| compound | space group | experiment | functional | result |
|---|---|---|---|---|
| AuBe8Cd15O24(010) surface | P1 | - | r²SCAN | surface energy γ 0.98 J/m^2 |
| OsSb2 | Pnnm | band gap = 0.2 eV | r2SCAN+rVV10 | theoretical band-gap energy 0.51 eV |